DFT results

Calculations on Z-phase TaCrN [P4/nmm, no. 129] with LDA yield a density of states within about 0.2 eV of the Fermi level of 0.346 states/eV per atom. With PBEsol, we obtain for B19 TiPt (+3.38% shear deformation between [100] and [010]) a density of states within about 0.2 eV of the Fermi level of 0.987 states/eV per atom, a mean Fermi velocity of 3.408 10⁵ m/s, an energy relative to the unstrained cell of 4.069 meV/atom and a shear stress of 2.505 GPa. Calculations on trigonal Hf2NbSe2Te4 [P3m1, no. 156] with v2-sregTM yield a density of states within about 0.2 eV of the Fermi level of 0.398 states/eV per atom. Calculations on ThCr2Si2-type SrRh2As2 (+3.6% [001] uniaxial strain) with HSE06 yield a density of states within about 0.2 eV of the Fermi level of 0.354 states/eV per atom, an energy relative to the unstrained cell of 5.789 meV/atom and a uniaxial stress, positive in tension of 2.626 GPa. Calculations on MgPd3Pt2 [P-3m1] (on the lattice of MgPd3Ag2) with HSE06 yield a density of states within about 0.2 eV of the Fermi level of 0.571 states/eV per atom. With AM05, we obtain for tetragonal TaPd [P4/mmm, no. 123] a density of states within about 0.2 eV of the Fermi level of 0.743 states/eV per atom and a mean Fermi velocity of 5.431 10⁵ m/s. Calculations on orthorhombic Cd3SnS2Se2 [Cmmm, no. 65] (using the Pb3SnS2Se2 cell parameters) with HSE06 yield a density of states within about 0.2 eV of the Fermi level of 0.089 states/eV per atom. With HSE12s, we obtain for rhombohedral LaAgNiZn [R3m, no. 160] a density of states within about 0.2 eV of the Fermi level of 0.534 states/eV per atom, a mean Fermi velocity of 5.276 10⁵ m/s, a shear modulus (Hill average) of 22.88 GPa, a Young's modulus (Hill average) of 61.92 GPa, an elastic constant C11 of 108.6 GPa and an elastic constant C12 of 60.59 GPa. Calculations on Y2PtAu [Fm-3m] with PBEsol yield a density of states within about 0.2 eV of the Fermi level of 0.667 states/eV per atom, a mean Fermi velocity of 5.735 10⁵ m/s, a shear modulus (Hill average) of 35.00 GPa, a Young's modulus (Hill average) of 94.88 GPa, an elastic constant C11 of 151.8 GPa and an elastic constant C12 of 88.23 GPa. With LDA, we obtain for tetragonal ordered Hf1.5Ti0.5Pd [P4mm, no. 99] (-2.4% biaxial strain parallel to (001), zero out-of-plane strain) a density of states within about 0.2 eV of the Fermi level of 0.626 states/eV per atom, an energy relative to the unstrained cell of 23.97 meV/atom and a mean in-plane stress, positive in tension of -9.532 GPa. Calculations on InAu2Sb [Pm] with HSE06 yield a density of states within about 0.2 eV of the Fermi level of 0.327 states/eV per atom and a mean Fermi velocity of 10.80 10⁵ m/s. Calculations on YHfZn4 [P4/mmm] (on the lattice of YHfCu4) with HSE06 yield a density of states within about 0.2 eV of the Fermi level of 0.584 states/eV per atom.